r²SCAN predicts that one fluorine atom introduced into the amorphous Ru72B28 structure (in one cell, at the most stable site, with nearby atoms Ru 2.11, Ru 2.13, Ru 2.25, Ru 2.57 Å away) (remark: a most stable site has a host atom moved to another place, and a lower one may have been missed; a learned potential made the glass) has a vibrational frequency of F in the fixed host (lowest of three modes) of 200 cm⁻¹, a vibrational frequency of F in the fixed host (middle of three modes) of 295 cm⁻¹ and a vibrational frequency of F in the fixed host (highest of three modes) of 358 cm⁻¹.
rev-vdW-DF2 predicts that the transition state for diffusion of F into the Ru/Si-terminated CsCl-type RuSi(110) surface (1.4 F atoms/nm², between its most stable site on the surface and that up to 2.15 Å deep) (remark: rough, as the saddle is mainly a motion of other atoms; the saddle leads to a state with a displaced host atom) has a vibrational frequency of F in the fixed host (lower of two modes across the path) of 264 cm⁻¹ and a vibrational frequency of F in the fixed host (higher of two modes across the path) of 588 cm⁻¹.
r²SCAN gives one fluorine atom introduced into the amorphous Ti47N33O20 structure (in one cell, at the most stable site, with nearby atoms Ti 2.07, Ti 2.15, Ti 2.17 Å away) (remark: a most stable site has a host atom moved to another place, and a lower one may have been missed; a learned potential made the glass) a vibrational frequency of F in the fixed host (lowest of three modes) of 244 cm⁻¹, a vibrational frequency of F in the fixed host (middle of three modes) of 293 cm⁻¹ and a vibrational frequency of F in the fixed host (highest of three modes) of 382 cm⁻¹.
rev-vdW-DF2 predicts that atomic F on the Mo(111) surface (the most weakly bound atom of an adsorbed layer of 9.7 F atoms/nm² (5 per cell), with the others left on the surface, most stable site) has a vibrational frequency of F in the fixed host (lowest of three modes) of 116 cm⁻¹, a vibrational frequency of F in the fixed host (middle of three modes) of 242 cm⁻¹ and a vibrational frequency of F in the fixed host (highest of three modes) of 434 cm⁻¹.
rev-vdW-DF2 gives subsurface interstitial F under the Si-terminated C49-TiSi2(021) surface (axes a < c < b, the most weakly bound atom of an adsorbed layer of 4.9 F atoms/nm² (4 per cell), with the others left on the surface, most stable site up to 2.37 Å deep) (remark: the real surface would probably be partly covered by its own adatoms; metastable, as a structure with a displaced host atom lies over 1 eV lower) a vibrational frequency of F in the fixed host (lowest of three modes) of 203 cm⁻¹, a vibrational frequency of F in the fixed host (middle of three modes) of 236 cm⁻¹ and a vibrational frequency of F in the fixed host (highest of three modes) of 470 cm⁻¹.
rev-vdW-DF2 predicts that atomic F on the Sc-terminated ScSi(010) surface (axes c < a < b, the most weakly bound atom of an adsorbed layer of 5.2 F atoms/nm² (3 per cell), with the others left on the surface, most stable site) has a vibrational frequency of F in the fixed host (lowest of three modes) of 44 cm⁻¹, a vibrational frequency of F in the fixed host (middle of three modes) of 69 cm⁻¹ and a vibrational frequency of F in the fixed host (highest of three modes) of 535 cm⁻¹.